Relaxed structures from a DFT study of IrCp(CO)2 adsorbed on Ir(211) precovered with 7.7 NH per nm²

They can include metastable forms and reference structures, such as a clean host or a free molecule. Learned potentials proposed many of the starting structures, and made any amorphous part.

A slab (C7H19Ir121N14O2), relaxed in rev-vdW-DF2 with the first 60 atoms held:
163
Lattice="13.643 0 0 -2.7286 13.3674 0 0 0 27.5" pbc="T T F"
Ir 6.822 0 6
Ir -0.273 1.337 6
Ir 6.276 2.674 6
Ir -0.819 4.01 6
Ir 5.73 5.347 6
Ir -1.364 6.684 6
Ir 5.184 8.02 6
Ir -1.91 9.357 6
Ir 4.639 10.694 6
Ir -2.456 12.031 6
Ir 2.183 0.446 6.788
Ir 8.732 1.782 6.788
Ir 1.637 3.119 6.788
Ir 8.186 4.456 6.788
Ir 1.091 5.792 6.788
Ir 7.64 7.129 6.788
Ir 0.546 8.466 6.788
Ir 7.094 9.803 6.788
Ir 0 11.139 6.788
Ir 6.549 12.476 6.788
Ir 11.187 0.891 7.575
Ir 4.093 2.228 7.575
Ir 10.642 3.565 7.575
Ir 3.547 4.901 7.575
Ir 10.096 6.238 7.575
Ir 3.002 7.575 7.575
Ir 9.55 8.912 7.575
Ir 2.456 10.248 7.575
Ir 9.004 11.585 7.575
Ir 1.91 12.922 7.575
Ir 0 0 8.363
Ir 6.549 1.337 8.363
Ir -0.546 2.674 8.363
Ir 6.003 4.01 8.363
Ir -1.091 5.347 8.363
Ir 5.457 6.684 8.363
Ir -1.637 8.02 8.363
Ir 4.912 9.357 8.363
Ir -2.183 10.694 8.363
Ir 4.366 12.031 8.363
Ir 9.004 0.446 9.151
Ir 1.91 1.782 9.151
Ir 8.459 3.119 9.151
Ir 1.364 4.456 9.151
Ir 7.913 5.792 9.151
Ir 0.819 7.129 9.151
Ir 7.367 8.466 9.151
Ir 0.273 9.803 9.151
Ir 6.822 11.139 9.151
Ir -0.273 12.476 9.151
Ir 4.366 0.891 9.938
Ir 10.914 2.228 9.938
Ir 3.82 3.565 9.938
Ir 10.369 4.901 9.938
Ir 3.274 6.238 9.938
Ir 9.823 7.575 9.938
Ir 2.729 8.912 9.938
Ir 9.277 10.248 9.938
Ir 2.183 11.585 9.938
Ir 8.732 12.922 9.938
Ir 13.346 1.337 10.721
Ir 6.262 2.663 10.697
Ir 12.802 3.998 10.711
Ir 5.718 5.34 10.711
Ir 12.261 6.677 10.696
Ir 5.17 8.021 10.711
Ir 11.713 9.352 10.698
Ir 4.63 10.688 10.719
Ir 11.17 12.028 10.686
Ir 4.077 13.354 10.719
Ir 1.648 3.121 11.44
Ir 0.534 8.461 11.442
Ir 2.157 0.441 11.495
Ir 8.71 1.774 11.482
Ir 8.168 4.442 11.489
Ir 7.625 7.121 11.473
Ir 7.095 9.808 11.456
Ir -0.033 11.137 11.486
Ir 6.54 12.478 11.473
Ir 1.067 5.796 11.563
Ir 11.175 0.888 12.285
Ir 4.086 2.225 12.332
Ir 10.636 3.568 12.294
Ir 3.556 4.915 12.283
Ir 10.092 6.233 12.277
Ir 3.021 7.573 12.273
Ir 9.553 8.904 12.287
Ir 2.455 10.259 12.291
Ir 8.967 11.578 12.309
Ir 1.927 12.926 12.258
Ir 6.51 1.361 13.081
Ir 13.031 2.637 13.115
Ir 6.022 3.986 13.1
Ir 12.513 5.337 13.059
Ir 5.485 6.656 13.104
Ir 11.956 8.009 13.098
Ir 11.438 10.719 13.061
Ir 10.899 13.322 13.069
Ir 4.871 9.308 13.151
Ir 4.293 12.039 13.165
Ir 1.865 1.761 13.813
Ir 8.419 3.132 13.848
Ir 7.92 5.779 13.782
Ir 7.403 8.427 13.806
Ir 0.21 9.803 13.78
Ir -0.345 12.462 13.817
Ir 8.96 0.446 13.899
Ir 1.256 4.434 13.897
Ir 6.843 11.136 13.906
Ir 0.73 7.076 13.979
Ir 2.106 11.565 14.649
Ir 4.322 0.904 14.651
Ir 3.909 3.511 14.691
Ir 10.429 4.92 14.692
Ir 3.369 6.301 14.745
Ir 9.798 7.606 14.676
Ir 2.722 8.978 14.655
Ir 9.406 10.274 14.706
Ir 8.857 12.837 14.711
Ir 10.932 2.25 14.754
N 0.461 2.803 14.794
N -0.656 8.318 14.787
N 6.053 9.481 14.795
N 5.421 12.245 14.822
N 9 1.892 15.312
N 2.48 4.648 15.486
N 0.699 12.697 15.532
Ir 5.949 5.197 15.576
N 1.925 7.416 15.601
H 0.027 2.747 15.726
H -1.175 8.368 15.68
H 5.687 9.396 15.753
H 5.056 12.124 15.775
N 11.826 0.945 15.901
N 10.361 9.053 15.937
N 11.299 3.744 16.025
N 10.295 6.309 15.992
N 2.648 10.335 16.071
H 8.582 1.823 16.247
C 4.698 6.593 16.245
N 9.086 11.535 16.18
H 2.159 4.572 16.461
H 0.375 12.656 16.507
C 4.758 1.541 16.647
H 1.644 7.36 16.588
C 4.316 2.977 16.725
C 7.257 5.798 16.736
H 9.885 11.696 16.817
H 11.825 0.921 16.928
H 10.779 3.703 16.919
H 10.773 6.421 16.893
H 9.925 8.994 16.872
H 2.081 10.198 16.922
H 6.806 0.663 17.046
C 6.189 1.565 17.014
C 5.491 3.794 17.188
O 4.704 7.366 17.161
H 4.16 0.858 17.275
C 6.591 2.819 17.337
H 3.384 3.136 17.291
O 7.946 6.12 17.616
H 7.588 3.108 17.679
H 5.307 4.433 18.064

A slab (C7H19Ir121N14O2), relaxed in rev-vdW-DF2 with the first 60 atoms held:
163
Lattice="13.643 0 0 -2.7286 13.3674 0 0 0 27.5" pbc="T T F"
Ir 6.822 0 6
Ir -0.273 1.337 6
Ir 6.276 2.674 6
Ir -0.819 4.01 6
Ir 5.73 5.347 6
Ir -1.364 6.684 6
Ir 5.184 8.02 6
Ir -1.91 9.357 6
Ir 4.639 10.694 6
Ir -2.456 12.031 6
Ir 2.183 0.446 6.788
Ir 8.732 1.782 6.788
Ir 1.637 3.119 6.788
Ir 8.186 4.456 6.788
Ir 1.091 5.792 6.788
Ir 7.64 7.129 6.788
Ir 0.546 8.466 6.788
Ir 7.094 9.803 6.788
Ir 0 11.139 6.788
Ir 6.549 12.476 6.788
Ir 11.187 0.891 7.575
Ir 4.093 2.228 7.575
Ir 10.642 3.565 7.575
Ir 3.547 4.901 7.575
Ir 10.096 6.238 7.575
Ir 3.002 7.575 7.575
Ir 9.55 8.912 7.575
Ir 2.456 10.248 7.575
Ir 9.004 11.585 7.575
Ir 1.91 12.922 7.575
Ir 0 0 8.363
Ir 6.549 1.337 8.363
Ir -0.546 2.674 8.363
Ir 6.003 4.01 8.363
Ir -1.091 5.347 8.363
Ir 5.457 6.684 8.363
Ir -1.637 8.02 8.363
Ir 4.912 9.357 8.363
Ir -2.183 10.694 8.363
Ir 4.366 12.031 8.363
Ir 9.004 0.446 9.151
Ir 1.91 1.782 9.151
Ir 8.459 3.119 9.151
Ir 1.364 4.456 9.151
Ir 7.913 5.792 9.151
Ir 0.819 7.129 9.151
Ir 7.367 8.466 9.151
Ir 0.273 9.803 9.151
Ir 6.822 11.139 9.151
Ir -0.273 12.476 9.151
Ir 4.366 0.891 9.938
Ir 10.914 2.228 9.938
Ir 3.82 3.565 9.938
Ir 10.369 4.901 9.938
Ir 3.274 6.238 9.938
Ir 9.823 7.575 9.938
Ir 2.729 8.912 9.938
Ir 9.277 10.248 9.938
Ir 2.183 11.585 9.938
Ir 8.732 12.922 9.938
Ir 13.352 1.33 10.726
Ir 6.268 2.665 10.687
Ir 12.796 3.995 10.709
Ir 5.712 5.344 10.701
Ir 12.265 6.679 10.703
Ir 5.163 8.024 10.704
Ir 11.712 9.358 10.716
Ir 4.63 10.69 10.715
Ir 11.17 12.027 10.691
Ir 4.097 13.365 10.687
Ir 1.628 3.115 11.445
Ir 0.529 8.458 11.439
Ir 6.536 12.472 11.448
Ir 2.162 0.432 11.498
Ir 8.718 1.776 11.475
Ir 8.172 4.45 11.468
Ir 7.624 7.131 11.463
Ir 7.088 9.805 11.452
Ir -0.028 11.134 11.497
Ir 1.064 5.786 11.567
Ir 1.949 12.93 12.248
Ir 11.181 0.878 12.307
Ir 4.105 2.233 12.324
Ir 10.635 3.555 12.305
Ir 3.541 4.905 12.28
Ir 10.099 6.232 12.286
Ir 3.02 7.566 12.27
Ir 9.543 8.918 12.284
Ir 2.448 10.257 12.297
Ir 8.931 11.579 12.308
Ir 6.546 1.383 13.07
Ir 6.031 4.01 13.104
Ir 12.506 5.333 13.061
Ir 5.472 6.647 13.079
Ir 11.945 8.006 13.116
Ir 4.855 9.315 13.137
Ir 4.311 12.055 13.148
Ir 10.859 13.348 13.142
Ir 13.029 2.624 13.152
Ir 11.399 10.667 13.155
Ir 8.971 0.464 13.787
Ir 1.913 1.798 13.801
Ir 8.441 3.124 13.773
Ir 7.911 5.794 13.775
Ir 7.358 8.443 13.767
Ir 0.237 9.757 13.785
Ir 1.255 4.428 13.927
Ir -0.178 12.486 13.899
Ir 0.761 7.062 13.956
Ir 6.786 11.142 14.002
N -1.998 12.115 14.521
Ir 4.401 0.921 14.62
Ir 2.718 8.944 14.645
Ir 10.803 2.285 14.718
Ir 3.959 3.509 14.699
Ir 10.401 4.906 14.691
Ir 9.763 7.603 14.682
Ir 9.242 10.205 14.715
Ir 2.168 11.574 14.666
Ir 8.722 12.863 14.713
N 0.492 2.781 14.821
Ir 3.377 6.289 14.765
N -0.64 8.244 14.799
N 5.992 9.468 14.804
N 5.394 12.343 14.827
N 2.516 4.617 15.509
Ir 5.946 5.339 15.549
H -2.425 12.025 15.476
N 1.917 7.394 15.606
N 0.854 12.749 15.625
H -1.065 8.066 15.719
H 0.117 2.674 15.77
H 5.606 9.353 15.751
H 4.978 12.226 15.76
N 11.442 0.953 15.949
N 10.706 6.405 15.919
N 2.769 10.326 16.027
N 9.299 8.85 16.119
N 9.568 11.641 16.078
N 10.502 3.608 16.151
C 4.646 6.62 16.319
H 7.276 0.87 16.503
C 5.112 1.573 16.526
H 2.212 4.547 16.49
C 7.3 5.96 16.648
H 1.626 7.329 16.59
H 0.524 12.718 16.599
C 6.58 1.695 16.651
C 4.583 2.971 16.697
H 11.196 3.735 16.906
H 10.358 6.322 16.886
H 9.901 8.972 16.949
H 9.005 11.514 16.933
H 11.63 0.98 16.957
C 6.94 2.958 16.986
H 2.357 10.23 16.966
H 7.966 3.295 17.148
C 5.751 3.835 17.084
H 4.675 0.835 17.221
H 3.692 3.064 17.338
O 4.583 7.356 17.262
O 8.034 6.272 17.495
H 5.635 4.385 18.03

A slab (C7H19Ir121N14O2), relaxed in rev-vdW-DF2 with the first 60 atoms held:
163
Lattice="13.643 0 0 -2.7286 13.3674 0 0 0 27.5" pbc="T T F"
Ir 6.822 0 6
Ir -0.273 1.337 6
Ir 6.276 2.674 6
Ir -0.819 4.01 6
Ir 5.73 5.347 6
Ir -1.364 6.684 6
Ir 5.184 8.02 6
Ir -1.91 9.357 6
Ir 4.639 10.694 6
Ir -2.456 12.031 6
Ir 2.183 0.446 6.788
Ir 8.732 1.782 6.788
Ir 1.637 3.119 6.788
Ir 8.186 4.456 6.788
Ir 1.091 5.792 6.788
Ir 7.64 7.129 6.788
Ir 0.546 8.466 6.788
Ir 7.094 9.803 6.788
Ir 0 11.139 6.788
Ir 6.549 12.476 6.788
Ir 11.187 0.891 7.575
Ir 4.093 2.228 7.575
Ir 10.642 3.565 7.575
Ir 3.547 4.901 7.575
Ir 10.096 6.238 7.575
Ir 3.002 7.575 7.575
Ir 9.55 8.912 7.575
Ir 2.456 10.248 7.575
Ir 9.004 11.585 7.575
Ir 1.91 12.922 7.575
Ir 0 0 8.363
Ir 6.549 1.337 8.363
Ir -0.546 2.674 8.363
Ir 6.003 4.01 8.363
Ir -1.091 5.347 8.363
Ir 5.457 6.684 8.363
Ir -1.637 8.02 8.363
Ir 4.912 9.357 8.363
Ir -2.183 10.694 8.363
Ir 4.366 12.031 8.363
Ir 9.004 0.446 9.151
Ir 1.91 1.782 9.151
Ir 8.459 3.119 9.151
Ir 1.364 4.456 9.151
Ir 7.913 5.792 9.151
Ir 0.819 7.129 9.151
Ir 7.367 8.466 9.151
Ir 0.273 9.803 9.151
Ir 6.822 11.139 9.151
Ir -0.273 12.476 9.151
Ir 4.366 0.891 9.938
Ir 10.914 2.228 9.938
Ir 3.82 3.565 9.938
Ir 10.369 4.901 9.938
Ir 3.274 6.238 9.938
Ir 9.823 7.575 9.938
Ir 2.729 8.912 9.938
Ir 9.277 10.248 9.938
Ir 2.183 11.585 9.938
Ir 8.732 12.922 9.938
Ir 13.353 1.336 10.725
Ir 6.266 2.665 10.693
Ir 12.801 4.003 10.693
Ir 5.735 5.342 10.695
Ir 12.266 6.676 10.721
Ir 5.172 8.021 10.703
Ir 11.713 9.354 10.705
Ir 4.627 10.687 10.714
Ir 11.17 12.033 10.703
Ir 4.078 13.36 10.708
Ir 2.176 0.448 11.448
Ir 0.526 8.461 11.445
Ir 6.54 12.473 11.441
Ir 8.711 1.781 11.488
Ir 1.623 3.119 11.486
Ir 8.166 4.44 11.492
Ir 1.081 5.816 11.512
Ir 7.631 7.119 11.474
Ir 7.094 9.805 11.456
Ir -0.039 11.166 11.531
Ir 11.177 0.897 12.299
Ir 4.104 2.236 12.325
Ir 10.624 3.559 12.252
Ir 3.566 4.913 12.277
Ir 10.106 6.223 12.304
Ir 3.026 7.579 12.275
Ir 9.55 8.907 12.291
Ir 2.446 10.252 12.286
Ir 8.974 11.575 12.31
Ir 1.926 12.922 12.257
Ir 6.533 1.362 13.082
Ir 6.018 3.994 13.105
Ir 5.467 6.653 13.09
Ir 11.95 7.99 13.111
Ir 4.875 9.319 13.146
Ir 11.419 10.688 13.065
Ir 10.847 13.361 13.126
Ir 13.039 2.635 13.15
Ir 12.501 5.334 13.178
Ir 4.298 12.035 13.157
Ir 8.946 0.419 13.783
Ir 1.926 1.764 13.799
Ir 1.365 4.43 13.842
Ir 7.882 5.827 13.791
Ir 7.397 8.434 13.801
Ir 0.201 9.789 13.806
Ir 8.411 3.078 13.854
Ir 6.834 11.134 13.912
Ir 0.788 7.115 13.957
Ir -0.338 12.403 13.961
Ir 10.812 2.187 14.633
N -0.439 4.056 14.572
Ir 2.147 11.548 14.637
Ir 4.41 0.925 14.651
Ir 3.89 3.511 14.677
Ir 10.249 4.828 14.651
Ir 9.816 7.569 14.703
Ir 2.734 8.953 14.651
Ir 9.337 10.317 14.723
Ir 8.764 12.893 14.733
N 1.024 0.275 14.784
Ir 3.363 6.284 14.772
N -0.646 8.269 14.795
N 6.039 9.481 14.798
N 5.423 12.284 14.816
H -0.745 3.99 15.549
N 2.463 4.617 15.516
N 9.434 3.263 15.62
Ir 5.903 5.272 15.576
N 1.93 7.411 15.62
N 0.85 12.719 15.58
H 0.602 0.244 15.721
H -1.068 8.173 15.726
H 5.665 9.41 15.754
H 5.038 12.158 15.76
N 11.659 1.041 15.986
N 10.441 6.219 15.974
N 9.988 9.012 15.984
N 2.79 10.339 16.035
N 8.897 11.572 16.193
C 4.637 6.61 16.314
H 2.134 4.532 16.487
C 4.928 1.579 16.611
H 9.055 3.18 16.569
H 1.643 7.353 16.606
H 0.549 12.679 16.564
C 4.377 2.977 16.708
C 7.248 5.887 16.678
H 11.272 0.934 16.935
H 9.64 11.726 16.896
H 7.062 0.869 16.958
C 6.359 1.704 16.969
H 10.143 6.191 16.957
H 9.783 8.98 16.99
H 2.329 10.236 16.951
C 5.484 3.868 17.197
H 4.404 0.857 17.265
H 3.433 3.055 17.27
O 4.599 7.343 17.26
C 6.642 2.969 17.359
O 7.957 6.236 17.537
H 7.592 3.313 17.774
H 5.242 4.503 18.061

A slab (C7H19Ir121N14O2), relaxed in rev-vdW-DF2 with the first 60 atoms held:
163
Lattice="13.643 0 0 -2.7286 13.3674 0 0 0 27.5" pbc="T T F"
Ir 6.822 0 6
Ir -0.273 1.337 6
Ir 6.276 2.674 6
Ir -0.819 4.01 6
Ir 5.73 5.347 6
Ir -1.364 6.684 6
Ir 5.184 8.02 6
Ir -1.91 9.357 6
Ir 4.639 10.694 6
Ir -2.456 12.031 6
Ir 2.183 0.446 6.788
Ir 8.732 1.782 6.788
Ir 1.637 3.119 6.788
Ir 8.186 4.456 6.788
Ir 1.091 5.792 6.788
Ir 7.64 7.129 6.788
Ir 0.546 8.466 6.788
Ir 7.094 9.803 6.788
Ir 0 11.139 6.788
Ir 6.549 12.476 6.788
Ir 11.187 0.891 7.575
Ir 4.093 2.228 7.575
Ir 10.642 3.565 7.575
Ir 3.547 4.901 7.575
Ir 10.096 6.238 7.575
Ir 3.002 7.575 7.575
Ir 9.55 8.912 7.575
Ir 2.456 10.248 7.575
Ir 9.004 11.585 7.575
Ir 1.91 12.922 7.575
Ir 0 0 8.363
Ir 6.549 1.337 8.363
Ir -0.546 2.674 8.363
Ir 6.003 4.01 8.363
Ir -1.091 5.347 8.363
Ir 5.457 6.684 8.363
Ir -1.637 8.02 8.363
Ir 4.912 9.357 8.363
Ir -2.183 10.694 8.363
Ir 4.366 12.031 8.363
Ir 9.004 0.446 9.151
Ir 1.91 1.782 9.151
Ir 8.459 3.119 9.151
Ir 1.364 4.456 9.151
Ir 7.913 5.792 9.151
Ir 0.819 7.129 9.151
Ir 7.367 8.466 9.151
Ir 0.273 9.803 9.151
Ir 6.822 11.139 9.151
Ir -0.273 12.476 9.151
Ir 4.366 0.891 9.938
Ir 10.914 2.228 9.938
Ir 3.82 3.565 9.938
Ir 10.369 4.901 9.938
Ir 3.274 6.238 9.938
Ir 9.823 7.575 9.938
Ir 2.729 8.912 9.938
Ir 9.277 10.248 9.938
Ir 2.183 11.585 9.938
Ir 8.732 12.922 9.938
Ir 6.804 0 10.689
Ir 13.35 1.342 10.707
Ir 6.26 2.672 10.717
Ir 12.812 4.007 10.723
Ir 5.712 5.343 10.711
Ir 12.264 6.675 10.708
Ir 5.173 8.012 10.708
Ir 11.714 9.362 10.706
Ir 4.611 10.69 10.714
Ir 11.176 12.025 10.713
Ir 8.177 4.452 11.434
Ir 7.072 9.801 11.449
Ir 2.161 0.438 11.491
Ir 8.704 1.777 11.507
Ir 1.629 3.121 11.455
Ir 1.079 5.789 11.463
Ir 7.614 7.149 11.544
Ir 0.515 8.464 11.478
Ir -0.004 11.135 11.45
Ir 6.521 12.474 11.496
Ir 11.203 0.895 12.254
Ir 4.09 2.234 12.283
Ir 10.636 3.562 12.318
Ir 3.523 4.897 12.323
Ir 10.09 6.239 12.299
Ir 2.99 7.576 12.309
Ir 9.569 8.919 12.268
Ir 2.445 10.23 12.281
Ir 9.002 11.589 12.294
Ir 1.908 12.923 12.27
Ir 13.613 -0.001 13.078
Ir 6.546 1.29 13.082
Ir 5.433 6.67 13.069
Ir 11.985 8.043 13.076
Ir 4.854 9.336 13.12
Ir 4.344 12.064 13.085
Ir 13.035 2.639 13.184
Ir 5.942 3.977 13.185
Ir 12.492 5.363 13.153
Ir 11.404 10.701 13.178
Ir 8.967 0.415 13.829
Ir 1.904 1.764 13.813
Ir 8.418 3.116 13.81
Ir 7.879 5.743 13.811
Ir 0.807 7.186 13.812
Ir 0.265 9.774 13.828
Ir 6.754 11.119 13.802
Ir 1.374 4.476 13.906
Ir -0.227 12.535 13.853
Ir 7.358 8.38 13.968
Ir 4.392 0.818 14.628
Ir 10.825 2.196 14.647
Ir 9.842 7.564 14.635
Ir 2.229 11.669 14.61
Ir 3.822 3.592 14.725
Ir 10.427 4.852 14.74
Ir 3.382 6.208 14.733
Ir 2.68 8.935 14.712
Ir 9.274 10.262 14.682
Ir 8.706 12.912 14.651
N 0.567 2.843 14.807
N 7.084 4.207 14.844
N -0.007 5.674 14.8
N 5.94 9.563 14.782
N -1.041 10.957 14.801
N 10.008 0.62 15.593
N 8.523 8.676 15.645
H 5.534 9.409 15.713
H 0.269 2.789 15.794
H 6.702 4.106 15.79
H -0.366 5.591 15.76
H -1.412 10.893 15.756
N 4.523 2.186 15.911
N 3.585 7.714 15.94
N 10.459 6.337 15.976
N 2.69 10.443 15.977
N 9.218 11.653 16.05
H 0.38 0.407 16.123
N 10.966 3.5 16.107
N 3.549 4.901 16.185
H 9.677 0.544 16.563
H 8.216 8.578 16.621
H 4.721 2.234 16.916
H 10.354 3.403 16.934
H 4.285 5.035 16.898
H 3.205 10.52 16.862
H 8.691 11.553 16.932
H 10.389 6.336 17
H 3.419 7.663 16.953
C 0.46 0.418 17.208
H -0.161 13.139 17.544
H 12.08 1.132 17.861
C 1.609 0.071 17.964
O -0.082 4.984 17.966
C 13.077 0.798 18.14
C 0.38 3.93 18.147
Ir 1.126 2.263 18.436
C 2.758 3.068 18.752
O 3.812 3.514 18.969
C 1.278 0.179 19.367
C -0.077 0.597 19.478
H -0.78 13.333 20.195
H 13.019 0.769 20.4

A slab (C7H19Ir121N14O2), relaxed in rev-vdW-DF2 with the first 60 atoms held:
163
Lattice="13.643 0 0 -2.7286 13.3674 0 0 0 32.5" pbc="T T F"
Ir 6.822 0 6
Ir -0.273 1.337 6
Ir 6.276 2.674 6
Ir -0.819 4.01 6
Ir 5.73 5.347 6
Ir -1.364 6.684 6
Ir 5.184 8.02 6
Ir -1.91 9.357 6
Ir 4.639 10.694 6
Ir -2.456 12.031 6
Ir 2.183 0.446 6.788
Ir 8.732 1.782 6.788
Ir 1.637 3.119 6.788
Ir 8.186 4.456 6.788
Ir 1.091 5.792 6.788
Ir 7.64 7.129 6.788
Ir 0.546 8.466 6.788
Ir 7.094 9.803 6.788
Ir 0 11.139 6.788
Ir 6.549 12.476 6.788
Ir 11.187 0.891 7.575
Ir 4.093 2.228 7.575
Ir 10.642 3.565 7.575
Ir 3.547 4.901 7.575
Ir 10.096 6.238 7.575
Ir 3.002 7.575 7.575
Ir 9.55 8.912 7.575
Ir 2.456 10.248 7.575
Ir 9.004 11.585 7.575
Ir 1.91 12.922 7.575
Ir 0 0 8.363
Ir 6.549 1.337 8.363
Ir -0.546 2.674 8.363
Ir 6.003 4.01 8.363
Ir -1.091 5.347 8.363
Ir 5.457 6.684 8.363
Ir -1.637 8.02 8.363
Ir 4.912 9.357 8.363
Ir -2.183 10.694 8.363
Ir 4.366 12.031 8.363
Ir 9.004 0.446 9.151
Ir 1.91 1.782 9.151
Ir 8.459 3.119 9.151
Ir 1.364 4.456 9.151
Ir 7.913 5.792 9.151
Ir 0.819 7.129 9.151
Ir 7.367 8.466 9.151
Ir 0.273 9.803 9.151
Ir 6.822 11.139 9.151
Ir -0.273 12.476 9.151
Ir 4.366 0.891 9.938
Ir 10.914 2.228 9.938
Ir 3.82 3.565 9.938
Ir 10.369 4.901 9.938
Ir 3.274 6.238 9.938
Ir 9.823 7.575 9.938
Ir 2.729 8.912 9.938
Ir 9.277 10.248 9.938
Ir 2.183 11.585 9.938
Ir 8.732 12.922 9.938
Ir 6.804 0 10.69
Ir 13.35 1.341 10.706
Ir 6.259 2.672 10.717
Ir 12.813 4.009 10.722
Ir 5.711 5.342 10.712
Ir 12.264 6.676 10.706
Ir 5.174 8.011 10.709
Ir 11.715 9.362 10.704
Ir 4.611 10.691 10.714
Ir 11.176 12.026 10.713
Ir 8.176 4.451 11.434
Ir 7.073 9.801 11.449
Ir 2.162 0.438 11.492
Ir 8.704 1.776 11.507
Ir 1.629 3.121 11.457
Ir 1.08 5.788 11.466
Ir 7.613 7.148 11.548
Ir 0.515 8.464 11.479
Ir -0.003 11.135 11.45
Ir 6.521 12.474 11.497
Ir 11.202 0.895 12.254
Ir 4.088 2.232 12.283
Ir 10.636 3.564 12.312
Ir 3.521 4.896 12.328
Ir 10.089 6.241 12.298
Ir 2.99 7.575 12.312
Ir 9.57 8.922 12.267
Ir 2.447 10.229 12.281
Ir 9.003 11.588 12.294
Ir 1.911 12.923 12.267
Ir 13.614 -0.001 13.075
Ir 6.549 1.29 13.083
Ir 12.493 5.361 13.148
Ir 5.433 6.667 13.07
Ir 11.984 8.043 13.076
Ir 4.858 9.336 13.121
Ir 4.346 12.064 13.084
Ir 13.036 2.639 13.173
Ir 5.942 3.977 13.188
Ir 11.406 10.701 13.176
Ir 8.977 0.415 13.834
Ir 1.896 1.759 13.818
Ir 8.419 3.116 13.805
Ir 7.883 5.742 13.818
Ir 0.805 7.182 13.81
Ir 0.267 9.774 13.829
Ir 6.759 11.12 13.803
Ir 1.37 4.469 13.923
Ir -0.224 12.535 13.851
Ir 7.357 8.378 13.97
Ir 4.389 0.817 14.624
Ir 10.829 2.193 14.642
Ir 9.846 7.558 14.634
Ir 2.232 11.672 14.608
Ir 3.825 3.586 14.727
Ir 10.427 4.869 14.739
Ir 3.379 6.193 14.735
Ir 2.681 8.937 14.711
Ir 9.279 10.262 14.683
Ir 8.72 12.915 14.656
N 0.548 2.831 14.816
N 7.087 4.202 14.846
N -0.015 5.674 14.801
N 5.943 9.566 14.782
N -1.038 10.959 14.796
N 10.019 0.621 15.597
N 8.528 8.673 15.643
H -0.411 5.594 15.745
H 5.539 9.422 15.715
H 0.159 2.774 15.765
H 6.71 4.091 15.792
H -1.407 10.91 15.752
N 4.506 2.178 15.92
N 3.561 7.702 15.934
N 10.442 6.346 16.009
N 2.705 10.45 15.972
N 10.994 3.514 16.069
N 9.226 11.656 16.051
N 3.565 4.889 16.206
H 9.704 0.556 16.573
H 8.223 8.575 16.62
H 4.362 5.038 16.849
H 4.628 2.197 16.937
H 3.227 10.534 16.852
H 8.701 11.562 16.934
H 10.509 3.425 16.972
H 10.179 6.308 17.002
H 3.455 7.665 16.955
O 9.903 3.573 19.463
C 10.207 3.942 20.522
H 11.045 7.503 21.6
H 8.506 6.586 21.862
Ir 10.662 4.55 22.206
C 11.704 3.037 22.429
C 10.68 6.858 22.394
C 9.334 6.356 22.527
O 12.355 2.09 22.591
C 11.442 6.329 23.462
H -1.142 6.493 23.638
C 9.252 5.569 23.718
H 8.366 5.08 24.109
C 10.568 5.507 24.266
H 10.858 4.967 25.163
